compound, symmetry, system, theory, remark, "highest power factor over relaxation time (with a coefficient of at least 100 microvolt per K, 300 K) [×10¹⁰ W/(m K² s)]"
AuSnAs, "C2, No. 5", conduction electrons, r2SCAN with spin–orbit coupling, "The undoped crystal's own electrons and holes change the coefficient by 10 μV/K or more up to 10¹⁹ per cm³ at 300 K, up to 10²⁰ at 600 K and up to 10²⁰ at 900 K, and the second set's often at heavier doping and lower temperature too. Those values hang on the gap, and on giving electrons and holes the same relaxation time. r2SCAN usually makes a gap too narrow. HSE06 gives these bands a gap of 0.14 eV", 21